DFT results

When the Hg_In defect in LaZnIn (space group P63mc, no. 186) (1-in-8 replacement) is calculated with DFT-LDA, the near-Fermi-level density of states (DOS, window half-width ≈ 0.4 eV) is 0.587 states/eV per atom.

When the Vac_Ta^× defect (next to 3 S and 3 Se) in ordered TaMoS1.5Se2.5 (space group P3m1, no. 156) (simulation box of 36 atoms) is calculated with r²SCAN+rVV10, the near-Fermi-level density of states (DOS, window half-width ≈ 0.4 eV) is 0.278 states/eV per atom.

When MoPt2Si3 (space group Pmc21, no. 26) is calculated with optB86b-vdW, the near-Fermi-level density of states (DOS, window half-width ≈ 0.4 eV) is 0.215 states/eV per atom.

When the Zr_Hf defect in Hf3N (space group R-3c, no. 167) (1-in-24 replacement) is calculated with r²SCAN+SOC, the near-Fermi-level density of states (DOS, window half-width ≈ 0.4 eV) is 0.601 states/eV per atom.

When a neutral He interstitial in TaBi6O12 (space group R-3) (38-atom cell) is calculated with vdW-DF3-opt2 (remark: doubtful: the cells may differ in a second way, such as a distortion that only some of them made, so their differences needn't come from the stated change), the near-Fermi-level density of states (DOS, window half-width ≈ 0.4 eV) is 0.062 states/eV per atom.

We ran r²SCAN on a neutral Ir interstitial in Sr2IrPt3Al4 (space group P-4m2) (30-atom cell) (remark: doubtful: a label or description may not fit the structure that was computed) and found that its near-Fermi-level density of states (DOS, window half-width ≈ 0.4 eV) is 0.401 states/eV per atom.

We ran SOGGA11 on Cu4Ni2InSn (space group Imma, no. 74) and found that its near-Fermi-level density of states (DOS, window half-width ≈ 0.4 eV) is 0.449 states/eV per atom.

We ran optPBE-vdW on Ca4Pd2N (space group I4/mmm, no. 139) and found that its near-Fermi-level density of states (DOS, window half-width ≈ 0.4 eV) is 0.438 states/eV per atom.

When Ag2La4HgSn (space group Pmmm, no. 47) is calculated with HSE, the near-Fermi-level density of states (DOS, window half-width ≈ 0.4 eV) is 0.736 states/eV per atom.

We ran GGA-PBEsol on the Li_i^× defect in Mn3TeO8 (space group P2, no. 3) (simulation box of 24 atoms) and found that its near-Fermi-level density of states (DOS, window half-width ≈ 0.4 eV) is 0.419 states/eV per atom, its DOS spin polarization near E_F is -17.27 %, its net spin magnetisation per cell is 18.83 Bohr magnetons and its highest spin magnetic moment among all atomic sites is 2.782 Bohr magnetons.

When the C_i^× defect in Mg6In2Ga (space group P-62m, no. 189) (simulation box of 27 atoms) is calculated with HSE (remark: doubtful), the near-Fermi-level density of states (DOS, window half-width ≈ 0.4 eV) is 0.301 states/eV per atom.

We ran rVV10 on Zn substituting for Nb in Nb (space group Im-3m) (1 in 32) and found that its near-Fermi-level density of states (DOS, window half-width ≈ 0.4 eV) is 1.347 states/eV per atom.

We ran r²SCAN on Mg4RhNi (space group P4/mmm, no. 123) and found that its near-Fermi-level density of states (DOS, window half-width ≈ 0.4 eV) is 0.388 states/eV per atom.

We ran HSE on the Sc_Hf defect in Hf3Zr3CoSb2 (space group P-62m, no. 189) (11.1% Sc-doped) and found that its near-Fermi-level density of states (DOS, window half-width ≈ 0.4 eV) is 0.555 states/eV per atom.

We ran GGA-PBEsol on the Cu_Fe defect in Mn2FeCo (space group Pmm2, no. 25) (1-in-8 replacement) and found that its near-Fermi-level density of states (DOS, window half-width ≈ 0.4 eV) is 1.193 states/eV per atom.

When the Vac_Pt^× defect in Sc2Rh4Pt2B (space group I4/mmm, no. 139) (simulation box of 36 atoms) is calculated with r²SCAN+SOC, the near-Fermi-level density of states (DOS, window half-width ≈ 0.4 eV) is 0.652 states/eV per atom.

We ran r²SCAN on Au5Cu3Sn8 (space group P-3m1, no. 164) and found that its near-Fermi-level density of states (DOS, window half-width ≈ 0.4 eV) is 0.333 states/eV per atom.

When PtNi3GeSi3 (space group R3, no. 146) is calculated with rev-vdW-DF2 (remark: doubtful: the average over energy may be far from the value at the Fermi level itself, and can even change the other way), the near-Fermi-level density of states (DOS, window half-width ≈ 0.4 eV) is 0.405 states/eV per atom.

When the Zn_In defect (6-fold site) in In3S4 (space group I41/amd, no. 141) (1-in-12 replacement) is calculated with PBEsol+D3(BJ), the near-Fermi-level density of states (DOS, window half-width ≈ 0.4 eV) is 0.280 states/eV per atom.

When MgZrRhNi (space group F-43m) is calculated with r²SCAN, the near-Fermi-level density of states (DOS, window half-width ≈ 0.4 eV) is 0.639 states/eV per atom.

When Ca4AgAu3Pb8 (space group I-42m, no. 121) is calculated with r²SCAN+SOC, the near-Fermi-level density of states (DOS, window half-width ≈ 0.4 eV) is 0.444 states/eV per atom.

We ran r²SCAN on a neutral W vacancy in ZrV4W (space group F-43m) (24-atom cell) and found that its near-Fermi-level density of states (DOS, window half-width ≈ 0.4 eV) is 1.188 states/eV per atom.

When the Sc_Ti defect in TiN (3.7% Sc-doped) is calculated with mBEEF, the near-Fermi-level density of states (DOS, window half-width ≈ 0.4 eV) is 0.394 states/eV per atom.

When Cl substituting for N in V4N2PAs (space group P-6m2) (1 in 8) is calculated with DFT-LDA, the near-Fermi-level density of states (DOS, window half-width ≈ 0.4 eV) is 0.692 states/eV per atom.

We ran HISS on the Si_C defect (site 2 of 3) in Ti4VAl2C3 (space group R3m, no. 160) (1-in-12 replacement) and found that its near-Fermi-level density of states (DOS, window half-width ≈ 0.4 eV) is 0.306 states/eV per atom.

We ran r²SCAN+D3(BJ) on YSc2Rh3 (space group P4/mmm, no. 123) and found that its near-Fermi-level density of states (DOS, window half-width ≈ 0.4 eV) is 0.403 states/eV per atom.

We ran HSE on the Sn_Al defect in LaAg6Al2 (space group P4/mmm, no. 123) (1-in-8 replacement) and found that its near-Fermi-level density of states (DOS, window half-width ≈ 0.4 eV) is 0.350 states/eV per atom.

We ran GGA-PBEsol on Nb substituting for Zr in C15 ZrMo2 (space group Fd-3m) (1 in 8) and found that its near-Fermi-level density of states (DOS, window half-width ≈ 0.4 eV) is 0.632 states/eV per atom.

When the Ge_Si defect (site 3 of 4) in Ir3RhSi4 (space group Pm, no. 6) (1-in-16 replacement) is calculated with GGA-PBEsol, the near-Fermi-level density of states (DOS, window half-width ≈ 0.4 eV) is 0.356 states/eV per atom.

When ordered Mg0.5Cd2.5La4Ge (space group I4/mmm, no. 139) is calculated with r²SCAN, the near-Fermi-level density of states (DOS, window half-width ≈ 0.4 eV) is 0.894 states/eV per atom and the ΔE_mix vs. P4/mmm Mg3La4Ge and P4/mmm Cd3La4Ge is 1.745 meV per atom.

When Te substituting for Se (site 3 of 3) in NbMo3S2Se6 (space group P-6m2) (1 in 18) is calculated with rVV10, the near-Fermi-level density of states (DOS, window half-width ≈ 0.4 eV) is 0.217 states/eV per atom.

When the Va_Ni^× defect (site 2 of 5) in VNi14Ge (space group P4/mmm, no. 123) (simulation box of 32 atoms) is calculated with GGA-PBEsol, the near-Fermi-level density of states (DOS, window half-width ≈ 0.4 eV) is 1.326 states/eV per atom, the DOS spin polarization near E_F is -32.87 %, the net spin magnetisation per cell is 8.495 Bohr magnetons and the highest spin magnetic moment among all atomic sites is 0.567 Bohr magnetons.